PET-OMat-S (machine-learned potential) gives NbZr₄Zn₃ (space group P4/mmm, #123) a minimum optical phonon frequency ω_min at the Γ point (imaginary modes negative) of 69.06 cm^-1.
MACE-MPA-0 (machine-learned potential) predicts that RhPt₅ (space group Cmmm, #65) has a G_VRH of 64.94 GPa, a Hill Young's modulus E_H of 179.1 GPa, a Poisson's ratio (Hill) of 0.379, a polycrystalline longitudinal sound velocity of 4.150 km/s, a transverse sound velocity v_t of the polycrystalline aggregate of 1.833 km/s and a θ_D from the mean sound velocity of 247.3 K.
GGA-PBEsol gives V₃N (space group P6₃22, #182) a heat of formation of -0.79 eV atom⁻¹.
LDA gives NaSbSe₂ (space group R3̄m, #166) (under biaxial strain of +1.5% in the (112̄0) plane) a total energy per atom referenced to zero strain of 2.756 meV per atom and a mean in-plane stress σ_∥ (positive = tensile) of 1.197 GPa.
LAK gives CaPdAl₆ (space group P4/mmm, #123) (under biaxial strain of -1.6% in the (001) plane) a V/N of 19.2 Å³/atom.
r²SCAN gives Li₂ScBiTe₄ (space group P2/m, #10) a heat of formation of -0.98 eV atom⁻¹.
HISS gives In₃S₂ (space group C2/m, #12) a theoretical electronic band gap of 0.00 eV.
GGA-PBEsol gives SrRu₂S₄O₂ (space group C2, #5) (under biaxial strain of +2% in the (001) plane) (remark: without LO-TO splitting) an ω_max(Γ) of 530 cm^-1.